Compound & Symmetry & System & Method & Remark & Result \\
\hline
N vacancy plus F close to the interface between Si3N4 and a polar face of Al0.25Ga0.75N & - & amorphous Si3N4 on Al0.25Ga0.75N(0001) (metal polarity), interface 1, 1.2 Å into the Si3N4 & TASK & one site in one model; shallow levels aren't counted & thermodynamically stable charge state for E_F at the Al0.25Ga0.75N valence band maximum 2 e; stable charge q at the Al0.25Ga0.75N conduction-band edge Fermi level position 0.00 e \\
ZnF2 (110) & - & ligand transfer F* + Zn(CH3)2 → CH3* + ZnF(CH3), which hands CH3 to a top Zn atom (originally bonded to 5 F), 1.65 nm² supercell & RPBE//r2SCAN+rVV10 & not checked against measurements & reactant adsorption energy before reaction (negative means binding) 0.12 eV; ΔE_r from isolated reactants to desorbed products 1.04 eV; reaction energy from the separated reactants to the adsorbed products, before desorption 0.31 eV; desorption energy of the gaseous reaction product 0.72 eV; energy of the separated products relative to the separated reactants, in the most stable surface configuration found 0.28 eV \\
F at an asymmetric GB (Σ75, 52.2°, (3 -4 0)/(2 -11 10)) in NiAl (CsCl prototype) & - & lowest-energy configuration from the search, coverage 3.25 nm⁻² & DFT (PBEsol) & not checked against measurements; the solute changed the boundary's structure; counted from an added atom in the bulk, though it's lower there on a host's site; a lower structure may exist & segregation energy from an interstitial site in bulk NiAl (negative if bound) (mean per solute atom) -3.32 eV \\
reaction RhO(MeCp)* → RhO* + (MeCp)* on Rh(100) & - & - & harmonic transition-state theory on RPBE//rev-vdW-DF2 & - & log10 of the reverse reaction rate per site in s⁻¹ at unit coverages and 300 °C 4.8 \\
C & Fd-3m, #227 & nearest-neighbor Be_C–O_C pair, total magnetization (μB): 0 for q = 0, 1 for q = -1 & hybrid DFT (HSE06) & such values missed their lab check & structural relaxation energy of the q = 0 state from the atomic positions of the q = -1 state 0.71 eV; Huang-Rhys parameter for charge state 0, from the relaxed geometry of charge state -1 10; effective vibrational quantum ħΩ at charge 0 along the generalized coordinate Q between charge states 0 and -1 69 meV; structural relaxation energy of the q = -1 state from the atomic positions of the q = 0 state 1.35 eV; Huang-Rhys parameter for charge state -1, from the relaxed geometry of charge state 0 16; effective vibrational quantum ħΩ at charge -1 along the generalized coordinate Q between charge states 0 and -1 82 meV \\
MgO & - & nearest-neighbor Ga_Mg–Li_Mg pair, global-minimum configuration found for each charge state & DD-r2SCAN & the pair may not be bound; not checked against measurements & ΔV_rel (q = -2, E_F = E_V) 16.1 Å³; relaxation volume ΔV_rel of the -2 charge state, Fermi energy at the conduction band edge -4.6 Å³; minimum dE_f/dε over defect orientations for biaxial tensile strain in the (001) plane, q = -2, E_F at the VBM -256 meV/%; upper bound over defect orientations of the formation energy change per unit tensile biaxial strain in the (001) plane, charge -2, Fermi level at VBM -251 meV/%; rate of change of the formation energy with uniaxial-stress tensile strain along [110], q = -2, Fermi energy at the valence band edge, lowest value over orientations -126 meV/%; strain coefficient of the formation energy (tension positive) for uniaxial loading along [110] with free lateral relaxation, most positive over orientations, charge -2, Fermi level at E_V -109 meV/% \\
one Cl atom on free-standing graphene with a divacancy & - & - & transition-state theory on HSE06-D3(BJ) on r2SCAN+rVV10 geometries & not checked against measurements; bonds of the sheet break open; rough, by a factor of ten or more; no tunnelling & log_10[k(25 °C)/s⁻¹] for crossing the sheet-penetration barrier from the site where it lands -9.8; log_10[k(400 °C)/s⁻¹] for crossing the sheet-penetration barrier from the site where it lands 2.4 \\
indium gallium oxide (amorphous, 1 In per 2 Ga) & - & O atom (neighbours Ga at 1.84 Å (which has 4 O), Ga at 1.84 Å (4 O), Ga at 1.89 Å (5 O)), quenched sample no. 3, free of defects & r2SCAN ΔSCF & not checked against measurements; a learned potential made the glass & ΔE_B(O 1s) with respect to the pristine-film O average 1.11 eV \\
non-crystalline In–Ga–Zn oxide with [In]:[Ga]:[Zn] = 2:1:2 & - & In atom (bonded to 5 O; 3.88 Å from the defect) at interstitial H (charge -1; as a hydroxyl; nearest metals Zn at 2.4 Å, In at 2.5 Å, Zn at 2.7 Å, In at 2.9 Å and In at 3.0 Å) & DFT (r2SCAN) & such values missed their lab check, which had only other elements; a learned potential made the glass; it may ionize in a larger cell; metals trap two of the electrons, and in HSE06 such forms are almost never as stable as charge +1 & ¹¹⁵In nuclear quadrupole coupling constant (C_Q) 282 MHz; electric-field-gradient (EFG) asymmetry η 0.11 \\
non-crystalline In–Ga–Zn oxide with [In]:[Ga]:[Zn] = 3:2:1 & - & O atom (bonded to 3 In; 2.82 Å from the defect) at an O vacancy holding one H (charge -1; as H on metal; the missing O was bonded to 4 In; nearest metals In at 1.9 Å, In at 2.1 Å, In at 2.4 Å, In at 2.9 Å and Ga at 3.5 Å) & DFT (r2SCAN) & such values missed their lab check; a learned potential made the glass; it may ionize in a larger cell; metals trap two of the electrons, and in HSE06 such forms are almost never as stable as charge +1 & nuclear quadrupole coupling constant C_Q of ¹⁷O 4.24 MHz; electric-field-gradient (EFG) asymmetry η 0.42 \\
Si2CN4 & Aea2 & Pd on C's site & DFT (r2SCAN) & this charge state isn't settled & Bader charge of the Pd atom in charge state -4 -0.13 e \\
Si28B6P4O75 model of BPSG with three B and two P for every 14 Si & - & reaction P-O + HCl → P-Cl + H-O of one molecule with one P-O bond, for one 1.56 Å bond taken as typical, with O (linking 1 P and 1 Si at 138°) displaced from the attacked P (4-fold coordinated by O) & PBE0-D3(BJ) on r2SCAN+rVV10 geometries & not checked against measurements; the glass is a bond-switching model & energy of the molecular precursor state relative to the gas-phase molecule plus the empty glass -0.40 eV \\
glassy In2O3 & - & O vacancy holding one H (charge 0; as H on metal; the missing O was bonded to 4 In; nearest metals In at 2.4 Å, In at 2.5 Å, In at 2.5 Å, In at 2.5 Å and In at 2.6 Å) & hybrid DFT (HSE06) & not checked against measurements; a learned potential made the glass; it may ionize in a larger cell & energy of charge state q minus the mean energy of states q−1 and q+1 (q is never stable when positive) 1.38 eV \\
amorphous Ta2O5 with 4.7 OH per nm² & - & O atom (in C2H6AlO; bonded to H and Al) of the adsorbed product of the step O-AlEt2* + H2O → O-AlEt(OH)* + C2H6 (earlier: AlEt3 monomer binds at O-H and loses Et as C2H6), coverage 0.79 per nm² & r2SCAN ΔSCF on r2SCAN+rVV10 geometries & not checked against measurements; one small patch, and a learned potential made the glass; the surface is metastable, as it has a lower form; the product may have lower forms & O 1s BE shift from O with 2 bonded H neighbors in H2O vapor -4.78 eV; initial-state term of ΔE_B(O 1s) relative to O attached to 2 H in H2O gas -2.28 eV; final-state effect on the O 1s core-electron binding energy shift from O bonded to 2 H in gaseous H2O -2.50 eV \\
non-crystalline In–Ga–Zn oxide with [In]:[Ga]:[Zn] = 1:2:1 & - & O atom (bonded to 1 In, 1 Ga and 1 Zn; 3.11 Å from the defect) at an O vacancy (charge 0; the missing O was bonded to 2 In and 1 Ga; nearest metals Zn at 1.5 Å, Ga at 1.8 Å, In at 2.2 Å, In at 2.4 Å and In at 3.7 Å) & DFT (r2SCAN) & such values missed their lab check; a learned potential made the glass & nuclear quadrupole coupling constant C_Q of ¹⁷O 5.48 MHz; electric-field-gradient (EFG) asymmetry η 0.10 \\
gallium zinc oxide (amorphous, 1 Ga per 2 Zn) & - & mean spectrum of 8 random O atoms, quenched, defect-free, sample ID 7, 1 eV broadening applied, energy calibrant: measured ZnO peak & LAK with a full core hole on r2SCAN geometries & not checked against measurements; a learned potential made the glass & absorption cross-section at the only O K-edge peak 1.01 Mb \\
bare anatase TiO2(101) & - & etch step NF3(g) → F (on 1 Ti) + F (on 2 Ti) + NF (on 1 O), which frees NOF, with the surface's Ti-O and Ti-O parted (NF3 breaking its N-F bond), 1.16 nm² cell & transition-state theory on rev-vdW-DF2//r2SCAN+rVV10 & not checked against measurements & log10 of the rate in s⁻¹ at which a free site reacts over the barrier with the gas at 1 Torr, 25 °C -3.1; log10 of the rate in s⁻¹ at which a free site reacts over the barrier with the gas at 1 Torr, 250 °C -1.0; log10 of the rate in s⁻¹ at which a free site reacts over the barrier with the gas at 1 Torr, 600 °C 0.2; log10 k_ads→TS (s⁻¹) at 25 °C, adsorbed state as reactant 3.9; log10 k_ads→TS (s⁻¹) at 250 °C, adsorbed state as reactant 7.5; log10 k_ads→TS (s⁻¹) at 600 °C, adsorbed state as reactant 9.5 \\
non-crystalline In–Ga–Zn oxide with [In]:[Ga]:[Zn] = 3:1:2 & - & 13 O atoms (those within 4 Å of the defect) at an O vacancy holding one H (charge -1; as H on metal; the missing O was bonded to 1 In, 1 Ga and 2 Zn; nearest metals Ga at 2.0 Å, Zn at 2.1 Å, Zn at 2.1 Å, In at 2.5 Å and Ga at 3.3 Å) & DFT (r2SCAN) & not checked against measurements; a learned potential made the glass; it may ionize in a larger cell; metals trap two of the electrons, and in HSE06 such forms are almost never as stable as charge +1; without the cell's charged background, about 0.2 eV higher per unit of positive charge & average defect-induced change in the initial-state O 1s binding energy of the same atoms -0.09 eV \\
GaP & - & nearest-neighbor O_P–H_i pair, charge +1, spin 1/2, about Cs symmetry, nucleus: P with 4 Ga at 2.35 to 2.36 Å, 5.82 Å from the atom with the most spin, mean of 2 alike & hybrid DFT (HSE06) & this charge is never the stable one; the isotropic part lacks core polarization & ³¹P HFC A_xx (principal value of smallest magnitude) 30.4 MHz; ³¹P principal hyperfine coupling constant (intermediate in magnitude) 31.1 MHz; ³¹P principal hyperfine coupling constant (largest in magnitude) 47.2 MHz \\
gaseous Co(MeCp)(chd)⁻ & - & doublet, anion of: (1,3-cyclohexadiene)(methylcyclopentadienyl)cobalt & ωB97M-V//ωB97X-D3(BJ) & - & change in electronic energy from doublet to quartet 0.23 eV \\
magnesium-doped ZrO2, antipolar orthorhombic phase (Pbca), 6.25% of cation sites doped, 3.12% of oxygen sites vacant as compensation & - & coherent with the (001) plane of the polar phase at -2% biaxial strain, in its own most stable orientation, one SQS supercell (Zr30Mg2O62) & r2SCAN+rVV10 & - & effective coordination number of Mg 5.7; mean bond length of magnesium atoms 2.121 Å; effective coordination number of Zr 6.6; mean bond length of zirconium atoms 2.139 Å; effective coordination number of O 3.4; mean bond length of oxygen atoms 2.138 Å \\
amorphous In-Ga-Zn oxide (In:Ga:Zn = 2:3:1) & - & O atom (neighbours Ga at 1.83 Å (which has 4 O), Ga at 1.91 Å (5 O), Zn at 1.91 Å (4 O); 1.79 Å from the defect) at an O vacancy (charge +2; the missing O was bonded to 1 In, 1 Ga and 1 Zn; nearest metals Zn at 1.7 Å, Ga at 1.9 Å, In at 2.3 Å, Ga at 3.5 Å and Ga at 3.8 Å) & DFT (r2SCAN) & such values missed their lab check; a learned potential made the glass & nuclear quadrupole coupling constant C_Q of ¹⁷O 5.11 MHz; electric-field-gradient (EFG) asymmetry η 0.48 \\
solid C12H36ClN2SbSi4 (SMILES C[Si](C)(C)[N]([Sb]([Cl])[N]([Si](C)(C)C)[Si](C)(C)C)[Si](C)(C)C) & - & molecular crystal in the P21/c structure, primitive cell of 4 formula units & PBE0-D4//rev-vdW-DF2 & the same calculation in rev-vdW-DF2 missed its lab check on differences between like compounds & sublimation energy excluding zero-point and thermal contributions 109.3 kJ mol⁻¹; enthalpy of sublimation at 298 K, estimated as the static sublimation energy minus 2RT 104.4 kJ mol⁻¹; DFT-D4 dispersion term in the electronic sublimation energy 132.3 kJ mol⁻¹ \\
h-BN & P63/mmc & Mg on B's site next to interstitial H, at the measured lattice, charge -1, spin 1/2, about Cs symmetry, nucleus: N with 3 B at 1.44 to 1.49 Å, 4.17 Å from the atom with the most spin, mean of 2 alike & hybrid DFT (HSE06) & this charge is never the stable one & isotropic part of the nitrogen-14 hyperfine tensor 0.75 MHz; axial part b of the ¹⁴N hyperfine interaction (A∥ = a_iso + 2b) 0.14 MHz; ¹⁴N nuclear quadrupole coupling constant 0.46 MHz; EFG asymmetry (V_xx − V_yy)/V_zz 0.70; Voronoi spin population of the atom 0.002 electrons \\
Al-terminated D023-ZrAl3(110) covered by a CH3CH(CH2)CH3 adlayer & - & supercell area of 1.47 nm² & r2SCAN+rVV10//rev-vdW-DF2 & not checked against measurements; the surface itself rearranges; may be far too high, as forms that rebuild the surface were set aside & average formation energy per adsorbate at a coverage of 6.1 nm⁻², relative to gas-phase CH4 and H2 3.20 eV \\
a 6-atom Pd cluster on α-cristobalite SiO2(101) with 4.9 F per nm² & - & lowest form found, unreacted with the surface & HSE06+D3(BJ)//r2SCAN+rVV10 & the same calculation in r2SCAN+rVV10 missed its lab check; includes a change of depth between the clusters & E_frag (4 + 2 atoms, fragments adsorbed) 2.47 eV \\
InP & - & nearest-neighbor Se_P–V_In pair, charge -2, atom: In with 3 P at 2.55 to 2.56 Å and 1 Se at 2.65 Å, 2.6 Å from the defect & DFT (r2SCAN) & - & ground-state q_Bader(In) 0.85 e; defect-induced change in the Bader charge on indium 0.03 e \\
free-standing Hf0.5Zr0.5O2 slab (parent phase: tetragonal P42/nmc, orientation: (101), cation layers: 6) & - & indexed on a 3.6 × 3.6 × 5.2 Å cell, Hf and Zr in alternate planes, with 2 H2O taken up on each face, doped with 1 Si for Hf per 45 Å² cell, dopants in the outermost cation layer at the face with the higher vacuum level before doping & one-shot HSE06 on r2SCAN+rVV10 orbitals and geometries & the same calculation in r2SCAN+rVV10 missed its lab check & segregation energy E_seg with respect to the middle of the film (negative values favor segregation) -0.548 eV per Si \\
interstitial H in amorphous Ga-Sn-Zn oxide (Ga:Sn:Zn = 1:2:4) & - & mean over sites & HISS & a learned potential made the glass; not checked against measurements & minimum one-hop energy barrier, proton to another O atom, q = +1 0.81 eV; smallest activation energy for an elementary H jump between metal cations, charge state -1 0.99 eV \\
AlN & - & nearest-neighbor Be_Al–O_N pair, charge 0, atom: Be with 3 N at 1.72 Å, part of the defect & r2SCAN ΔSCF & such values missed their lab check, which had only other elements; functionals differ on Be's initial-state shifts & initial-state Be 1s binding-energy shift with respect to the Be_Al defect with charge -1 0.55 eV; final-state screening term in ΔE_B(Be 1s) relative to Be_Al(q = -1) 0.34 eV \\
the gas-phase dissociation MgCp(iPr)⁻ → MgCp⁻ + iPr & - & - & ωB97M-V//ωB97X-D3(BJ) & not checked against measurements; the ion is at best metastable & ΔE of dissociation at 0 K 1.14 eV \\
acid attack by aqueous H3O⁺ on the silicon nitride model cluster Si(OH)3-NHSiH3 with hydrolysis of its Si–N bond & - & microsolvated by 4 extra waters, 1 mol/L etchant, associative route & ωB97M-V/C-PCM//B3LYP-D4 & this method missed its lab check; the change with temperature is unreliable; ωB97M-V's Si-N barriers are far below those from measured etch rates & log10 of the reaction rate per bond in 1/s from the Eyring equation at 80 °C with 1 M etchant 6.2; log10 of the reaction rate per bond in 1/s from the Eyring equation at 160 °C with 1 M etchant 5.4 \\